{"compound": "NaSc₇Ta₄WC₉F₆", "space_group": "Cm", "method": "DFT-r2SCAN", "elongation of the equilibrium crystal habit": 1.24, "equilibrium morphology flatness": 4.82, "area fraction of the dominant facet family in the Wulff shape [%]": 69, "mean surface energy of the equilibrium morphology [J m⁻²]": 0.62, "formation energy of a 5 nm nanoparticle [eV/atom]": -1.673, "sphericity Ψ of the equilibrium particle shape": 0.56}
{"compound": "Cs₂SnTeSe₂", "space_group": "C2/m", "method": "r2SCAN+rVV10", "elongation of the equilibrium crystal habit": 1.3, "equilibrium morphology flatness": 1.17, "area fraction of the dominant facet family in the Wulff shape [%]": 32, "mean surface energy of the equilibrium morphology [J m⁻²]": 0.20, "formation energy of a 5 nm nanoparticle [eV/atom]": -0.952, "sphericity Ψ of the equilibrium particle shape": 0.89}